| Compound | Space group | Case | Method | Remark | Result | measured |
|---|---|---|---|---|---|---|
| trigonal lithium niobate | - | - | r2SCANh | - | calculated widest gap near the Fermi level 4.902 eV; calculated gap between filled and empty levels 4.902 eV | optical gap = 3.8 eV (single crystal, approximate, absorption edge at 330 nm) |
| RbKNaSb | F-43m | P substituting for Sb, 1 in 8 | DFT (r2SCAN) | - | calculated widest gap near the Fermi level 1.308 eV; calculated gap between filled and empty levels 1.308 eV | - |
| Mg2CdZnO4 | P-4m2 | neutral Zn vacancy (VZn), 32-atom cell | M06-SX | - | calculated widest gap near the Fermi level 1.710 eV; calculated gap between filled and empty levels 1.710 eV; net spin moment of the cell 2 μB; largest spin moment on one atom 0.443 μB | - |
| scheelite-type LuVO4 | I41/a | Er substituting for V, 1 in 8 | HISS | doubtful | calculated widest gap near the Fermi level 2.903 eV | undoped LuVO4 (I41/amd): band gap = 3.8 eV (single crystal) |
| LiBeN | P21/c | Ge substituting for N, 1 in 16 | HISS | - | calculated widest gap near the Fermi level 1.681 eV; calculated gap between filled and empty levels 1.681 eV; net spin moment of the cell 1 μB; largest spin moment on one atom 0.192 μB | - |
| NaCrSe2 | P-3m1 | neutral Na vacancy (VNa), 36-atom cell | HSE06+SOC | - | calculated widest gap near the Fermi level 0.937 eV; net spin moment of the cell 26 μB; largest spin moment on one atom 3.198 μB; largest orbital moment on one atom, in size 0.043 μB | - |
| Sc3In3AlN7 | R3m | - | RS-DDH | - | calculated widest gap near the Fermi level 2.146 eV; calculated gap between filled and empty levels 2.146 eV | - |
| Zn4S3Te | P-4m2 | neutral S vacancy (site 1 of 2), 32-atom cell | DD-r2SCANH | - | calculated widest gap near the Fermi level 2.163 eV; calculated gap between filled and empty levels 2.163 eV | - |
| Al7P5As2 | R3m | - | DFT-LDA | - | calculated widest gap near the Fermi level 1.195 eV; calculated gap between filled and empty levels 1.195 eV | - |
| MgCd3Se2Te2 | Cmm2 | - | HSEsol | - | calculated widest gap near the Fermi level 1.589 eV; calculated gap between filled and empty levels 1.589 eV | - |
| K6MnTe4 | P63mc | neutral Te vacancy (7-fold site), 44-atom cell | hybrid DFT (HSE06) | - | calculated widest gap near the Fermi level 1.520 eV; calculated gap between filled and empty levels 0.728 eV; net spin moment of the cell 20 μB; largest spin moment on one atom 4.785 μB | - |
| Lu2Ge2O7 (lutetium pyrogermanate) | C2/m | neutral Lu vacancy (VLu), 33-atom cell | HISS | - | calculated widest gap near the Fermi level 3.285 eV; calculated gap between filled and empty levels 0.149 eV; net spin moment of the cell 3 μB; largest spin moment on one atom 0.667 μB | - |
| LiCaSb | Pnma | - | DFT (PBEsol) | - | calculated widest gap near the Fermi level 0.506 eV; calculated gap between filled and empty levels 0.506 eV | - |
| Sr9Sn3O2 | P-3m1 | substitutional Ge on the Sn site (GeSn) (site 2 of 2), 1 in 6 | PBE0-1/3 | - | calculated widest gap near the Fermi level 1.241 eV; calculated gap between filled and empty levels 1.241 eV | - |
| BaZrO3 (barium zirconate) | R-3c | substitutional Ta on the Zr site (TaZr), 1 in 6 | DFT (PBEsol) | - | calculated widest gap near the Fermi level 3.020 eV; calculated gap between filled and empty levels 0.000 eV | undoped BaZrO3 (cubic perovskite, Pm-3m): band gap = 5.3 eV |
| H4CoO2Br2 | C2/m | neutral Co-on-Br antisite defect (CoBr), 27-atom cell | DFT (r2SCAN) | doubtful | calculated widest gap near the Fermi level 0.735 eV | - |